Calculated properties

Calculations on the Li-Au compound Li3Au [No. 225] (under uniaxial strain of +3% in the [001] direction) with GGA-PBE yield a near-Fermi-level density of states (DOS, window half-width ≈ 0.2 eV) of 0.329 states/eV per atom, an average Fermi velocity of 7.409 10⁵ m/s, a strain energy of 0.380 meV atom⁻¹ and a uniaxial stress σ (positive in tension) of 0.237 GPa. Calculations on SrSn2Sb2 [P-3m1] with GGA-PBEsol yield a near-Fermi-level density of states (DOS, window half-width ≈ 0.2 eV) of 0.557 states/eV per atom, a C11 of 54.38 GPa, a C12 of 58.25 GPa, a C13 of 14.04 GPa, a C33 of 61.05 GPa and a C44 of 11.76 GPa. Calculations on the La-Ga compound LaGa2 [No. 191] (using the YGa2 cell parameters) with GGA-PBEsol yield a near-Fermi-level density of states (DOS, window half-width ≈ 0.2 eV) of 0.642 states/eV per atom and an average Fermi velocity of 4.217 10⁵ m/s. With GGA-PBE, we obtain for hafnium tantalum carbide (HfTaC) [No. 156] (using the HfMoC cell parameters) a near-Fermi-level density of states (DOS, window half-width ≈ 0.2 eV) of 0.831 states/eV per atom and an average Fermi velocity of 3.328 10⁵ m/s. Calculations on niobium tantalum carbide (NbTa2C3) [No. 164] with DFT-LDA yield a near-Fermi-level density of states (DOS, window half-width ≈ 0.2 eV) of 0.320 states/eV per atom. Calculations on the Nb-W compound NbW3 [No. 221] with GGA-PBEsol yield a near-Fermi-level density of states (DOS, window half-width ≈ 0.2 eV) of 1.422 states/eV per atom and an average Fermi velocity of 3.509 10⁵ m/s. With GGA-PBEsol, we obtain for the Ru-Cu-Al compound RuCuAl2 [No. 123] a near-Fermi-level density of states (DOS, window half-width ≈ 0.2 eV) of 0.298 states/eV per atom, an average Fermi velocity of 6.605 10⁵ m/s, a shear modulus (VRH average) of 91.22 GPa, a Hill Young's modulus E_H of 232.4 GPa, a C11 of 267.3 GPa and a C12 of 127.4 GPa. With DFT-LDA, we obtain for CsCl-type YZn (+3% uniaxial deformation along [001], cell otherwise fixed) a near-Fermi-level density of states (DOS, window half-width ≈ 0.2 eV) of 1.167 states/eV per atom, an average Fermi velocity of 2.778 10⁵ m/s, a strain energy of 4.592 meV atom⁻¹ and a uniaxial stress σ (positive in tension) of 2.844 GPa. With DFT-LDA, we obtain for Zn3NSb [No. 221] a near-Fermi-level density of states (DOS, window half-width ≈ 0.2 eV) of 0.259 states/eV per atom. Calculations on niobium ruthenium silicide (NbRuSi) [No. 216] with DFT-LDA yield a near-Fermi-level density of states (DOS, window half-width ≈ 0.2 eV) of 1.181 states/eV per atom, an average Fermi velocity of 3.298 10⁵ m/s, a shear modulus (VRH average) of 57.33 GPa, a Hill Young's modulus E_H of 157.4 GPa, a C11 of 264.2 GPa and a C12 of 177.9 GPa. Calculations on AlB2-type TaB2 [P6/mmm] with GGA-PBE yield a near-Fermi-level density of states (DOS, window half-width ≈ 0.2 eV) of 0.342 states/eV per atom, an average Fermi velocity of 8.579 10⁵ m/s, an isotropically averaged Drude plasma energy of 9.031 eV, a ħω_p,ab of 8.923 eV, an intraband plasma energy for polarisation parallel to the c axis of 9.245 eV and a product of resistivity and electron mean free path, averaged over directions of 5.805 10⁻¹⁶ Ω m². With r2SCAN meta-GGA, we obtain for gamma-titanium aluminide [No. 123] a near-Fermi-level density of states (DOS, window half-width ≈ 0.2 eV) of 0.780 states/eV per atom, an average Fermi velocity of 4.153 10⁵ m/s, an isotropically averaged Drude plasma energy of 4.993 eV, a ħω_p,ab of 5.185 eV, an intraband plasma energy for polarisation parallel to the c axis of 4.587 eV and a product of resistivity and electron mean free path, averaged over directions of 9.186 10⁻¹⁶ Ω m². With GGA-PBEsol, we obtain for perovskite CaNiH3 a near-Fermi-level density of states (DOS, window half-width ≈ 0.2 eV) of 0.166 states/eV per atom. Calculations on zirconium titanium nitride (Zr2TiN) [No. 194] (using the Zr2InN cell parameters) with TPSS yield a near-Fermi-level density of states (DOS, window half-width ≈ 0.2 eV) of 0.927 states/eV per atom. With r2SCAN meta-GGA, we obtain for AlB2-type yttrium diboride (-3.6% (0001) biaxial strain, out-of-plane dimension fixed) a near-Fermi-level density of states (DOS, window half-width ≈ 0.2 eV) of 0.300 states/eV per atom, an average Fermi velocity of 6.568 10⁵ m/s, an isotropically averaged Drude plasma energy of 5.569 eV, a ħω_p,ab of 5.879 eV, an intraband plasma energy for polarisation parallel to the c axis of 4.892 eV and a product of resistivity and electron mean free path, averaged over directions of 10.82 10⁻¹⁶ Ω m². Calculations on the Ti-Mo compound TiMo3 [No. 10] with DFT-LDA yield a near-Fermi-level density of states (DOS, window half-width ≈ 0.2 eV) of 0.760 states/eV per atom and an average Fermi velocity of 4.888 10⁵ m/s. Calculations on B20 PtAl [P213] with GGA-PBEsol yield a near-Fermi-level density of states (DOS, window half-width ≈ 0.2 eV) of 0.166 states/eV per atom, a shear modulus (VRH average) of 82.03 GPa, a Hill Young's modulus E_H of 217.0 GPa, a C11 of 322.2 GPa, a C12 of 144.8 GPa and a C44 of 77.87 GPa. Calculations on hafnium zirconium carbide (HfZrC) [No. 160] (using the HfTiC cell parameters) with DFT-LDA yield a near-Fermi-level density of states (DOS, window half-width ≈ 0.2 eV) of 0.347 states/eV per atom and an average Fermi velocity of 4.915 10⁵ m/s. With GGA-PBE, we obtain for face-centered cubic gold a near-Fermi-level density of states (DOS, window half-width ≈ 0.2 eV) of 0.281 states/eV per atom and an average Fermi velocity of 13.46 10⁵ m/s. Calculations on the Ni-Cu compound NiCu3 [No. 47] with r2SCAN meta-GGA yield a near-Fermi-level density of states (DOS, window half-width ≈ 0.2 eV) of 0.488 states/eV per atom, an average Fermi velocity of 5.003 10⁵ m/s, an isotropically averaged Drude plasma energy of 6.096 eV and a product of resistivity and electron mean free path, averaged over directions of 8.297 10⁻¹⁶ Ω m². Calculations on the Ti-Ta-Cu compound TiTaCu2 [No. 123] (using the TiTaRu2 cell parameters) with GGA-PBE yield a near-Fermi-level density of states (DOS, window half-width ≈ 0.2 eV) of 1.124 states/eV per atom, an average Fermi velocity of 1.908 10⁵ m/s, a DOS spin polarization near E_F of -0.30 % and a largest local magnetic moment (spin contribution) of 0.177 μ_B. Calculations on dibarium nitride [No. 166] (under biaxial strain of +3% in the (0001) plane) with r2SCAN meta-GGA yield a near-Fermi-level density of states (DOS, window half-width ≈ 0.2 eV) of 0.513 states/eV per atom, an average Fermi velocity of 3.176 10⁵ m/s, an isotropically averaged Drude plasma energy of 2.123 eV, a ħω_p,ab of 2.558 eV, an intraband plasma energy for polarisation parallel to the c axis of 0.665 eV and a product of resistivity and electron mean free path, averaged over directions of 37.11 10⁻¹⁶ Ω m². With GGA-PBEsol, we obtain for barium-I a near-Fermi-level density of states (DOS, window half-width ≈ 0.2 eV) of 1.230 states/eV per atom, an average Fermi velocity of 3.978 10⁵ m/s, an isotropically averaged Drude plasma energy of 3.042 eV and a product of resistivity and electron mean free path, averaged over directions of 22.55 10⁻¹⁶ Ω m². Calculations on the Lu-Zn-Sn compound LuZnSn [No. 216] with r2SCAN meta-GGA yield a near-Fermi-level density of states (DOS, window half-width ≈ 0.2 eV) of 0.445 states/eV per atom and an average Fermi velocity of 7.099 10⁵ m/s.